Calculated properties

1. Ge with 50% Si, doped with 10^17.1 cm⁻³ Ga, grown at 475 °C: VASP (PBEsol) (remark: in holes, at the solubility limit) log10 of the doping limit per cm³ 20.08
2. Ge, doped with 10^20 cm⁻³ Ga, grown at 650 °C: VASP (PBEsol with hybrid band edges) log10 of the holes per cm³ 20.00, log10 of the compensating charge per cm³ 12.17